Task: estimate the r²SCAN result for Ni3Pt4Zn2 (C2/m, monoclinic).
Answer: n(Ni 3d) per atom summed over filled states 8.8, DOS-weighted average of E − EF over occupied Ni 3d states -1.97 eV, n(Pt 5d) per atom summed over filled states 9.2, DOS-weighted average of E − EF over occupied Pt 5d states -3.53 eV, n(Zn 3d) per atom summed over filled states 10 and DOS-weighted average of E − EF over occupied Zn 3d states -7.33 eV

Task: estimate the r²SCAN result for Rb2H7P3O9 (P-1, triclinic).
Answer: electron effective mass m* 2.20 m₀

Task: estimate the r2SCAN+rVV10 result for C19H13ClF2N2O2 (P-1, triclinic).
Answer: chlorine electric field gradient (Vzz) 34.5 ×10²¹ V/m², asymmetry parameter η of the Cl EFG tensor 0.17, modulus of the chlorine nuclear quadrupole coupling e²Qq/h 68.2 MHz and highest NQR transition frequency for Cl 34.2 MHz

Q: What does r2SCAN + SOC give for Cs2RbHg2F7 (I4/mmm, tetragonal)?
A: The VB spin splitting is 0.00 meV, the VB spin-splitting coefficient α is 0.00 eV Å, the CB spin splitting is 0.00 meV and the spin-splitting coefficient αCB is 0.00 eV Å.